Simulation summary

We ran rMS-RPBEl on Na2MgHgF6 in R3 (R3 order with 46% unlike pairs) and found that its calculated band gap is 2.8 eV.
When LaScGeN2O2 in #156 is calculated with WC, the calculated band gap is 1.3 eV.
When CeY3Rh4P4 in C2 is calculated with HSE, the calculated band gap is 0.0 eV.
When In3BiTe2 in #139 is calculated with r²SCAN, the calculated band gap is 0.0 eV.
When In3GaTeSe2S in #10 (+0.75% shear strain between [100] and [010]) is calculated with M06-SX, the calculated band gap is 1.3 eV.
When Na2LiNiH6 in #225 is calculated with r2SCAN+SOC, the calculated band gap is 0.0 eV.
When CuC2N3 in Cmcm (+2% uniaxial strain along [001]) is calculated with PBEsol+D3(BJ), the calculated band gap is 2.3 eV.
When PtIn2SnO6 in #146 is calculated with DFT-LDA, the calculated band gap is 0.0 eV.